Calculated properties

La2Ir3Ga (space group R-3m), Pd substituting for Ir, 1 in 12 by BEEF-vdW (remark: doubtful: it includes the strain energy of another functional's geometry) => ΔE_sub -0.1 eV
orthorhombic TaW₆Mo (space group Cmmm), point defect Pb_Mo, 1 of 4 replaced by r²SCAN => ΔE_sub 3.6 eV